First-principles data

formula	case	theory	remark	deformation energy of the sheet [eV]
one Nb adatom on free-standing monolayer h-BN carrying a single Stone-Wales defect	transition state for permeation through the layer	r2SCAN+rVV10	the atom heals the defect	2.10
single Zr atom on S-deficient freestanding monolayer GaS, one S atom removed from the top surface	transition state for permeation through the layer	r2SCAN+rVV10	-	5.22